alpha-quartz silica (P3₂21, trigonal), substitutional Tc impurity at the Si site, charge +1, spin 1, about C2 symmetry, nucleus: Tc with 4 O at 1.80 Å, part of the defect and with the most spin by r²SCAN on HSE06 geometries (remark: transition-metal guests' couplings missed their lab check; the orbital term is left out, and may be large) → ⁹⁹Tc dipolar hyperfine constant b (A∥ = a + 2b) -7.28 MHz